When monoclinic CaC2-II is calculated with LDA (remark: doubtful: it includes the strain energy of another functional's geometry), the relative energy E_rel (reference: R-3m structure) is -52.35 meV atom⁻¹.
We ran PET-OMat-S (machine-learned potential) on Cs2In2Br3F3 (R3m) (+1.2% biaxial strain in the (0001) plane) and found that its elastic strain energy is 0.740 meV atom⁻¹ and its mean biaxial stress (tension positive) is 0.317 GPa.
We ran rigid-ion Morse (force field) on rhombohedral CrFeO3 (R3c) (+2% equibiaxial strain in (0001), other strain components zero) and found that its elastic strain energy is 12.77 meV atom⁻¹ and its mean biaxial stress (tension positive) is 10.16 GPa.
When rhombohedral InSbS3 (R3m) is calculated with LDA, the cell volume per atom is 22.2 A^3/atom.